Calculated properties

Within DFT (PBEsol), tetragonal FeNi9Zn2 [P4/mmm, tetragonal] (biaxially strained by -3% in the (001) plane) is found to have a perpendicular strain ε_⊥ along the (001) normal of 3.606 %. La2Pt2Pd4B [I4/mmm] (+2% biaxial strain in the (001) plane) was studied in DFT (r2SCAN), where its perpendicular strain ε_⊥ along the (001) normal equals -2.480 %. tetragonal TiRuAl5 [P4/mmm, tetragonal] (biaxially strained by -3% in the (001) plane) was studied in DFT (r2SCAN), where its perpendicular strain ε_⊥ along the (001) normal equals 2.227 %. Within DFT (r2SCAN), tetragonal TaGeNi12Ga2 [I4/mmm, tetragonal] (biaxially strained by -4.5% in the (001) plane) is found to have a perpendicular strain ε_⊥ along the (001) normal of 5.644 %. Within DFT (r2SCAN), tetragonal TaNbCo4Mo2 [P-4m2, tetragonal] (biaxially strained by +1% in the (001) plane) is found to have a perpendicular strain ε_⊥ along the (001) normal of -1.391 %. tetragonal Fe2PtNi3 [P4/mmm, tetragonal] (biaxially strained by -2.4% in the (001) plane) was studied in DFT (PBEsol), where its perpendicular strain ε_⊥ along the (001) normal equals 2.715 %. Within DFT (r2SCAN), tetragonal Ag3Cu4 [I4/mmm, tetragonal] (biaxially strained by -3% in the (001) plane) is found to have a perpendicular strain ε_⊥ along the (001) normal of 5.754 %. Mo2Al3 [I4/mmm] (+1.2% biaxial strain in the (001) plane) was studied in DFT (r2SCAN), where its perpendicular strain ε_⊥ along the (001) normal equals -0.978 %. Within DFT (r2SCAN), Sr3Zn [P4/mmm] (+1% biaxial strain in the (001) plane) is found to have a perpendicular strain ε_⊥ along the (001) normal of -0.976 %. Within DFT (r2SCAN), Ti2TaSn [P42/mmc] (-1% biaxial strain in the (001) plane) is found to have a perpendicular strain ε_⊥ along the (001) normal of 0.701 %.